Compound, Symmetry, Case, Functional, Remark, Magnetic moment per atom [μB per atom]
ThCrS3, Pnma, -, DFT (r2SCAN), not the ground state, 0.80
(111)-oriented dicesium uranium hexabromide surface, Fm-3m, 6.4 Å film, DFT (PBEsol), -, 0.22